| crystal | space group | case | theory | result |
|---|---|---|---|---|
| tetragonal BeZnSi2P4 | I-4 | temperature: 600, bands: hse06, carriers: holes, doping: 19 | phonons at Γ and the response to a field (r²SCAN) | relative permittivity ε_r (static, AMSET input) 10.6; effective polar optical phonon energy ħω_po 58 meV |
| cubic yttrium dodecaboride | Fm-3m | - | r²SCAN, for the best-conducting or the mean polarisation | energy ħω_pl of the lowest plasma resonance (highest-conductivity or mean polarisation) 1.55 eV |
| orthorhombic silver sesquioxide | Fdd2 | - | r2SCAN | e_33,max 0.32 C/m²; piezoelectric charge coefficient d_33 along the direction of its maximum 3.8 pC/N; maximum longitudinal piezoelectric voltage coefficient 30.6 mV m/N; max. piezoelectric shear coefficient d_shear 8.5 pC/N; hydrostatic piezoelectric charge coefficient 1.2 pC/N; max. k_t² 0.7 % |
| rhombohedral HgZnSeS | R3m | - | r²SCAN+rVV10 | enthalpy of formation -0.53 eV/atom |